DFT results

Task: estimate the r²SCAN result for Bi15Sc16TcO48 (space group R3).
Answer: density 7.22 g/cm³ and cohesive energy 5.54 eV/atom

Task: estimate the r²SCAN result for HfTa2N4 (space group Cmcm).
Answer: density 12.77 g/cm³, energy above competing phases 56 meV/atom, cohesive energy 7.35 eV/atom and states at Fermi level 0.35 per eV per atom

Q: What does r²SCAN give for rhombohedral Cu4Zn3Ga2 (space group R-3m)?
A: The density is 7.99 g/cm³, the energy above competing phases is 23 meV/atom, the cohesive energy is 2.95 eV/atom and the states at Fermi level is 0.25 per eV per atom.

Q: What does r²SCAN give for triclinic Ba8Sr7RuO2(O2)15 (space group P1)?
A: The density is 5.09 g/cm³, the energy above competing phases is 102 meV/atom and the cohesive energy is 4.59 eV/atom.

Task: estimate the r²SCAN result for Sr4RhO6 (space group R-3c).
Answer: density 5.64 g/cm³, energy above competing phases -19 meV/atom and cohesive energy 5.21 eV/atom

Task: estimate the r²SCAN result for orthorhombic PrNiGe3 (space group Cmmm).
Answer: density 7.33 g/cm³, energy above competing phases 7 meV/atom and states at Fermi level 0.27 per eV per atom

Q: What does r²SCAN give for Ni3N (space group P6322)?
A: The density is 8.22 g/cm³, the energy above competing phases is 31 meV/atom, the cohesive energy is 4.66 eV/atom and the states at Fermi level is 0.53 per eV per atom.
Measurements on Ni3N (hexagonal, P6322) find a density of 7.66 g/cm³.

Task: estimate the r2SCAN+rVV10 result for Ba3ZnO4 (space group Pnma).
Answer: density 6.44 g/cm³, energy above competing phases 80 meV/atom and cohesive energy 4.99 eV/atom

Task: estimate the r2SCAN+rVV10 result for LiB (space group R-3m).
Answer: density 1.33 g/cm³, energy above competing phases 44 meV/atom, cohesive energy 4.15 eV/atom and states at Fermi level 0.14 per eV per atom

Task: estimate the r2SCAN+rVV10 result for tetragonal Ti4N5 (space group I4/m).
Answer: density 4.77 g/cm³, energy above competing phases 45 meV/atom, cohesive energy 6.65 eV/atom and states at Fermi level 0.22 per eV per atom

Q: What does r2SCAN+rVV10 give for monoclinic MgSbS2Cl (space group C2/m)?
A: The density is 3.66 g/cm³, the energy above competing phases is 7 meV/atom and the cohesive energy is 3.59 eV/atom.

Q: What does r2SCAN+rVV10 give for monoclinic Na15Ba12PtAs16 (space group Cm)?
A: The density is 4.67 g/cm³, the energy above competing phases is 28 meV/atom, the cohesive energy is 3.21 eV/atom and the states at Fermi level is 0.18 per eV per atom.

Q: What does r²SCAN give for monoclinic Ca13Al14 (space group C2/m)?
A: The density is 2.14 g/cm³, the energy above competing phases is 2 meV/atom, the cohesive energy is 3.16 eV/atom and the states at Fermi level is 0.50 per eV per atom.

Task: estimate the r2SCAN+rVV10 result for Hg2AuAlSe4 (space group I-42m).
Answer: density 7.40 g/cm³, energy above competing phases 81 meV/atom, cohesive energy 2.86 eV/atom and states at Fermi level 0.00 per eV per atom

Task: estimate the r²SCAN result for skutterudite LaRu4Sb12.
Answer: density 8.18 g/cm³, energy above competing phases -28 meV/atom, cohesive energy 3.92 eV/atom and states at Fermi level 0.49 per eV per atom

Task: estimate the optB86b-vdW result for As4Te3Se3 (space group Cm).
Answer: density 5.93 g/cm³ and energy above competing phases 2 meV/atom